crystal	space group	case	method	result
CaZn2As2	P-3m1	on the lattice of CaZn2P2	r²SCANh	calculated VBM–CBM gap 1.43 eV
w-BN	P63mc	-	PBE	hole conductivity effective mass (directional harmonic mean) 0.693 m_e